{"formula": "V2AlN", "sg": "P63/mmc", "xc": "DFT (PBEsol)", "calculated band gap [eV]": 0.00}